Simulation summary

DFT-r2SCAN run on cubic Co1 Cu1 Ga1 Pt1 (F-43m) finished: density of states at the Fermi level = 0.32 per eV per atom
DFT-r2SCAN run on monoclinic As4 Hf1 Ni3 Pd1 Ti2 (Pm) finished: density of states at the Fermi level = 0.19 per eV per atom
DFT-r2SCAN run on CaPd2Au5 (Pbam) finished: density of states at the Fermi level = 0.25 per eV per atom
DFT-r2SCAN run on tetragonal Co1 Cr1 V4 (P4/mmm) finished: density of states at the Fermi level = 0.75 per eV per atom
DFT-r2SCAN run on rhombohedral Ga9 Sr5 (R-3m) finished: density of states at the Fermi level = 0.31 per eV per atom
DFT-r2SCAN run on orthorhombic Pt3 Ta5 (Cmmm) finished: density of states at the Fermi level = 0.73 per eV per atom
DFT-r2SCAN run on ScCo4Sn (F-43m) finished: density of states at the Fermi level = 0.94 per eV per atom
DFT-r2SCAN run on orthorhombic Al1 Ca1 Ga1 Sr1 (Amm2) finished: density of states at the Fermi level = 0.61 per eV per atom
r2SCAN+rVV10 run on tetragonal ordered HgTe0.75S0.25 (P-4m2) finished: density of states at the Fermi level = 0.006 per eV per atom
DFT-r2SCAN run on Y5In2Bi (I4/mcm) finished: density of states at the Fermi level = 0.69 per eV per atom
DFT-r2SCAN run on rhombohedral Au2 Ca4 Rh1 (R-3m) finished: density of states at the Fermi level = 0.39 per eV per atom
DFT-r2SCAN run on orthorhombic Ca1 Ge4 Pd4 Sc2 (Immm) finished: density of states at the Fermi level = 0.30 per eV per atom
DFT-r2SCAN run on tetragonal Ni8 Sc1 (I4/mmm) finished: density of states at the Fermi level = 0.82 per eV per atom
DFT-r2SCAN run on orthorhombic Ga2 Rh1 Ti1 (Cmcm) finished: density of states at the Fermi level = 0.48 per eV per atom
DFT-r2SCAN run on tetragonal Ge3 In1 La2 Ni4 (P-4m2) finished: density of states at the Fermi level = 0.68 per eV per atom
r2SCAN+rVV10 run on LaIn2Bi (P4/mmm) finished: density of states at the Fermi level = 0.48 per eV per atom
DFT-r2SCAN run on Cr2Fe3Al3 (Immm) finished: density of states at the Fermi level = 0.54 per eV per atom
DFT-r2SCAN run on skutterudite rhodium triarsenide finished: density of states at the Fermi level = 0.007 per eV per atom
DFT-r2SCAN run on tetragonal Ir2 Sn1 Zn1 (I4/mmm) finished: density of states at the Fermi level = 0.25 per eV per atom
DFT-r2SCAN run on hexagonal B6 Hf1 Ta2 (P6/mmm) finished: density of states at the Fermi level = 0.24 per eV per atom
DFT-r2SCAN run on orthorhombic Cu4 Ge4 Sc1 Y2 (Immm) finished: density of states at the Fermi level = 0.19 per eV per atom
DFT-r2SCAN run on rhombohedral Cr3 Mn3 Ni16 Si7 (R3m) finished: density of states at the Fermi level = 0.57 per eV per atom
DFT-r2SCAN run on triclinic Cu4 Ni7 Zn1 (P-1) finished: density of states at the Fermi level = 0.93 per eV per atom
r2SCAN+rVV10 run on monoclinic As2 Pt1 Sr2 (C2/m) finished: density of states at the Fermi level = 0.34 per eV per atom
DFT-r2SCAN run on orthorhombic Hf1 Ni5 P2 (Immm) finished: density of states at the Fermi level = 0.70 per eV per atom
DFT-r2SCAN run on LaGaGe (Cc) finished: density of states at the Fermi level = 0.20 per eV per atom
DFT-r2SCAN run on orthorhombic Cu1 In3 Mg2 (Cmcm) finished: density of states at the Fermi level = 0.32 per eV per atom
DFT-r2SCAN run on hexagonal Mg3 Pd2 Y3 Zn1 (P-62m) finished: density of states at the Fermi level = 0.77 per eV per atom
DFT-r2SCAN run on La5ScIn6 (Immm) finished: density of states at the Fermi level = 0.49 per eV per atom
DFT-r2SCAN run on tetragonal As1 Np1 P1 (P4/nmm) finished: density of states at the Fermi level = 0.49 per eV per atom
r2SCAN+rVV10 run on rhombohedral Cr2 Ge1 Mn1 Te6 (R3) finished: density of states at the Fermi level = 0.29 per eV per atom
DFT-r2SCAN run on cubic Al1 Fe2 Mo1 (Fm-3m) finished: density of states at the Fermi level = 0.54 per eV per atom